Computed values

Task: estimate the r2SCAN+rVV10 result for a neutral O interstitial in HfTiO4 (Pmc21) (24-atom cell, from the pure elements) (remark: doubtful: it includes the strain energy of another functional's geometry).
Answer: formation enthalpy 0.58 eV

Task: estimate the PBEsol result for neutral antisite iron on the nickel sublattice (FeNi) in orthorhombic FeNiB2 (Amm2) (24-atom cell, from the pure elements).
Answer: formation enthalpy -0.38 eV

Task: estimate the r2SCAN result for the neutral boron self-interstitial (B_i) in monoclinic tungsten monoboride (C2/c) (32-atom cell, B-rich) (remark: doubtful: it includes the strain energy of another functional's geometry).
Answer: formation enthalpy 5.33 eV

Q: What does r2SCAN+D3(BJ)-ATM give for the neutral sulfur vacancy (VS) (site 3 of 4) in monoclinic Sn4S5Se2Te (Cm) (24-atom cell, from the pure elements) (remark: doubtful: it includes the strain energy of another functional's geometry)?
A: The formation enthalpy is 1.60 eV.

Q: What does PET-OMat-S (machine-learned potential) give for the neutral germanium vacancy (VGe) (4-fold site) in orthorhombic Ge2SiN4 (Imma) (28-atom cell, from the pure elements) (remark: doubtful: the cell, or its vacuum, may be too small for this result)?
A: The formation enthalpy is 7.01 eV.

Task: estimate the PET-OMat-S (machine-learned potential) result for the neutral tin vacancy (VSn) (site 7 of 9) in monoclinic ordered Sn0.9Si0.1 (Cm) (30-atom cell, Sn-rich).
Answer: formation enthalpy 1.34 eV

Q: What does PW91 give for a neutral P interstitial in GaAl5P6 (C222) (24-atom cell, from the pure elements) (remark: doubtful: it includes the strain energy of another functional's geometry)?
A: The formation enthalpy is 3.34 eV.

Q: What does PBEsol give for the neutral gallium self-interstitial (Ga_i) in hexagonal Hf5Ga3 (P6_3/mcm) (32-atom cell, Ga-rich)?
A: The formation enthalpy is 0.09 eV.

Q: What does PET-MAD-S 1.6 (machine-learned potential) give for neutral antisite hafnium on the titanium sublattice (HfTi) in tetragonal Ti2HfCN2 (I4/mmm) (30-atom cell, from the pure elements)?
A: The formation enthalpy is -0.13 eV.

Task: estimate the LDA result for neutral antisite sulfur on the tungsten sublattice (SW) (next to 6 S) in hexagonal WSSe (P-6m2) (24-atom cell, from the pure elements) (remark: doubtful: it includes the strain energy of another functional's geometry).
Answer: formation enthalpy 5.03 eV

Q: What does WC give for neutral antisite aluminum on the scandium sublattice (AlSc) in C15 ScAl2 (24-atom cell, Sc-rich) (remark: doubtful: it includes the strain energy of another functional's geometry)?
A: The formation enthalpy is 2.48 eV.

Q: What does PBEsol give for a neutral Al vacancy (next to 8 Al and 4 Mg) in MgAl3 (Cmmm) (32-atom cell, Mg-rich)?
A: The formation enthalpy is 1.04 eV.

Task: estimate the PBE result for the neutral hafnium vacancy (VHf) in orthorhombic ordered Hf0.5Ti0.5Si2 (F222) (36-atom cell, from the pure elements) (remark: doubtful: it includes the strain energy of another functional's geometry).
Answer: formation enthalpy 3.72 eV

Q: What does PET-OMat-S (machine-learned potential) give for the neutral aluminum vacancy (VAl) (site 1 of 2) in trigonal InGa3Al2N6 (P3m1) (36-atom cell, from the pure elements)?
A: The formation enthalpy is 8.39 eV.

Task: estimate the PBE result for a neutral hydrogen interstitial defect (H_i) in TiP-type zirconium monoarsenide (32-atom cell, Zr-rich).
Answer: formation enthalpy 0.71 eV

Q: What does PET-MAD-S 1.6 (machine-learned potential) give for neutral antisite aluminum on the gallium sublattice (AlGa) (next to 2 N and 2 P) in monoclinic Ga3Al3NP5 (Cm) (36-atom cell, from the pure elements)?
A: The formation enthalpy is -0.91 eV.